At the rSCAN level, HP3-SiS₂ (pressurized to 6 GPa) shows a hole mass (harmonic mean over directions) of 1.015 m_e.
According to optB88-vdW, Cu₄I₃Cl [P4̄3m] (-0.5% (001) biaxial strain) has a hole mass (harmonic mean over directions) of 0.486 m_e.
According to PBEsol, Mg₂ZnHgSSe₃ [Pm] (pressurized to 1 GPa) has a hole mass (harmonic mean over directions) of 0.255 m_e.
According to BLYP, Ca₂ZnS₃ [P3̄m1] has a hole mass (harmonic mean over directions) of 0.590 m_e, an elastic constant C11 of 74.13 GPa, an elastic constant C12 of 64.73 GPa, an elastic constant C13 of 33.28 GPa and an elastic constant C33 of 107.4 GPa.
At the r²SCAN level, Mg₂SiO₄ [P3̄m1] (under biaxial strain of -2.4% in the (0001) plane, other dimensions fixed) shows a hole mass (harmonic mean over directions) of 3.474 m_e and a mean in-plane stress, positive in tension of -7.534 GPa.
According to PBEsol, CsGeS3 [P-1] has a hole mass (harmonic mean over directions) of 2.032 m_e.
At the r2SCAN+D3(BJ)-ATM level, Sc₃Ga₂Al₂N₇ [R3m] (uniaxial strain ε = +1.2% along [112̄0]) shows a hole mass (harmonic mean over directions) of 0.584 m_e, an energy relative to the unstrained cell of 1.711 meV/atom and a uniaxial stress, positive in tension of 4.583 GPa.
At the PBEsol level, RbNa2Ag3P2 [R-3m] shows a hole mass (harmonic mean over directions) of 0.220 m_e, a shear modulus (Hill average) of 16.95 GPa, a Young's modulus (Hill average) of 43.74 GPa, an elastic constant C11 of 55.18 GPa and an elastic constant C12 of 25.82 GPa.